Calculated properties

Q: What does rev-vdW-DF2 give for the band of the Si-H stretch of SiH bonded to three Si (the higher in wavenumber of 2 such; 2 modes per cell) at the reacting site after the step Si-H* + Hf(NEtMe)4 → Si-Hf(NEtMe)3* + HNEtMe on Si(111):H with one H on every atop site (1.2 nm² supercell) (remark: the product may have lower forms)?
A: The harmonic wavenumber (intensity-weighted mean) is 2119 cm-1.